Simulation summary

| crystal | space group | system | measured | theory | remark | calculated band gap [eV] |
|---|---|---|---|---|---|---|
| In2AsN | P4/mmm | at 2 GPa | - | hybrid DFT (HSE06) | - | 0.00 |
| Al2BaSi2 | P-3m1 | - | - | DFT-LDA | - | 0.00 |
| Ca4SeSF4 | Cmmm | - | - | DFT (PBEsol) | - | 2.93 |
| ordered Mg0.4Zn0.6S0.6Te0.4 | R3m | under uniaxial strain of +2% in the [1-100] direction | - | CAM-B3LYP | doubtful: the k-mesh, or the interpolation on it, may be too coarse | 4.80 |
| InLiSSe | I212121 | [100] axis strained by +3%, remaining dimensions unchanged | - | hybrid DFT (HSE06) | - | 2.84 |
| AlGeO3 | P-31m | - | - | hybrid DFT (HSE06) | - | 5.04 |
| Pd2NiNb3Ti6 | Cmmm | [100]–[001] shear strain: +1.12% | - | DFT (r2SCAN) | - | 0.00 |
| LiTlS | P3m1 | - | - | DFT (PBEsol) | - | 0.87 |
| YFrO2 | P63/mmc | - | - | r2SCAN+D3(BJ)-ATM | - | 3.21 |
| Ga2MoNaF6 | Fm-3m | - | - | MVS | - | 1.28 |
| ordered Al0.4In0.2Ga0.4As | Cm | +2.4% biaxial strain parallel to (010) | - | DD-PBE0 | - | 0.77 |
| InGa5B2Sb8 | R3m | - | - | HISS+SOC | doubtful: so small a gap may close between the k-points | 0.05 |
| Y4Hf3ZrAs4 | C2/m | - | - | DFT (PBEsol) | - | 0.00 |
| Zr2LaKO6 | Imm2 | - | - | RS-DDH | - | 5.70 |
| In2YRbF6 | R3 | - | - | hybrid DFT (HSE06) | - | 4.26 |
| ordered In0.25Ga0.25Al0.5Sb0.5As0.5 | Cm | under uniaxial strain of +1.2% in the [010] direction | - | M06-2X | - | 3.46 |
| Sn3S4Se2 | C2/m | [010] axis strained by -4.5%, remaining dimensions unchanged | - | DFT-LDA | - | 0.29 |
| ordered Mg0.4Zn0.6Se0.6S0.4 | Cm | - | - | hybrid DFT (HSE06) | - | 3.09 |
| GaHf2Si3 | R-3m | - | - | optB88-vdW | - | 0.00 |
| B1 AgCl | - | - | band gap 3.25 eV (0 K, indirect) | hybrid DFT (HSE06) | doubtful: the pseudopotential, basis or grid may have caused an error | 1.77 |
| PbCaSO6 | P312 | - | - | HISS+SOC | - | 4.44 |
| TiSiC2 | P-4m2 | at 15 GPa | - | TPSSh | - | 1.19 |
| IrMoVTa | F-43m | - | - | PBEsol+SOC | - | 0.00 |
| Cs2KAgF6 | Fm-3m | - | - | HSEsol | doubtful: a missing or small moment may come from starting with too little spin, or none | 0.00 |
| ZrPdAl2 | Cmcm | - | - | MS2 | - | 0.00 |
| Cs3FrBr4Cl4 | Amm2 | - | - | hybrid DFT (HSE06) | - | 3.78 |
| TaHf2Se4Te2 | P3m1 | under uniaxial strain of -1% in the [1-100] direction | - | v2-sregTM | - | 0.00 |
| SnAlTa6 | Pm-3 | - | - | hybrid DFT (HSE06) | - | 0.00 |
| AuCaAs | P-6m2 | - | - | hybrid DFT (HSE06) | - | 0.00 |
| LaY3 | P-6m2 | on the lattice of LaSc3 | - | hybrid DFT (HSE06) | - | 0.00 |
| ordered ZnSnAs1.5Sb0.5 | C2 | -0.8% biaxial strain parallel to (001) | - | DFT (r2SCAN) | - | 0.16 |
| ordered ZnS0.75Se0.25 | P-4m2 | external pressure of 16 GPa | - | DD-r2SCANH | - | 4.06 |